Computed values

C [Fd-3m], S_C-C_i associate, charge +1, spin 1/2, about C1 symmetry; DD-PBE0 on HSE06 geometries; spin population summed over all C atoms: 0.99 electrons; spin population summed over all S atoms: 0.01 electrons